First-principles data

Task: estimate the the study of a defect (r²SCAN+rVV10, against HSE06's band edges) result for interstitial Na (Na_i) in wurtzite indium monoarsenide.
Answer: defect formation energy for a midgap Fermi level, minimized over the allowed atomic chemical potentials -0.07 eV and formation energy of the interstitial with the Fermi level at midgap, referenced to the pure element -0.79 eV

Q: What does HSE06 give for In(SeO3)(OH) [#2]?
A: The formation enthalpy is -1.16 eV per atom.

Q: What does r2SCAN give for a dilute Ge solute in W7Mo24Ge [Fm-3m]?
A: The solution energy E_sol of the solute is 0.07 eV, the dopant solution energy at the solubility limit is 0.69 eV, the volume change per dopant atom is -1.9 Å³ and the vacancy–solute binding energy E_b is 0.43 eV.

Q: What does r2SCAN give for a neutral W-site vacancy (VW) in WRu2 [#63]?
A: The net magnetic moment of the vacancy supercell relative to the pristine supercell is 0.00 μ_B.

Task: estimate the r2SCAN result for Rb2EuF5 [Pnma].
Answer: shear elastic modulus 19 GPa and Young's modulus 48 GPa

Q: What does r2SCAN give for the (121) surface of LuAg4 [I4/m]?
A: The surface energy σ is 1.16 J/m2.

Q: What does HSE06 give for TiNb2O6 [#150]?
A: The calculated min. direct gap is 0.35 eV.

Task: estimate the r²SCAN+rVV10 result for AgGaTeSe [#9].
Answer: calculated bandgap 0.78 eV

Q: What does r2SCAN give for quadruple perovskite CeCu3Mn4O12?
A: The density ρ is 6.37 g cm⁻³, the E_compound − E_competing phases is -3 meV/atom, the crystal binding energy relative to isolated atoms is 5.07 eV per atom and the DOS at the Fermi level is 0.45 per eV per atom.

Q: What does HSE06 give for Zn2Ta2O7 [#12]?
A: The calculated min. direct gap is 5.34 eV, the density ρ is 6.72 g cm⁻³ and the E_compound − E_competing phases is 88 meV/atom.

Task: estimate the r2SCAN result for Ti3Zn3C [Fd-3m].
Answer: cell volume per atom 13.6 Å3/atom

Q: What does r2SCAN give for Cu3Sn [#194]?
A: The formation enthalpy is 0.03 eV per atom.
Experimentally, Cu3Sn (phase not stated) has a formation enthalpy of -0.0781 eV/atom.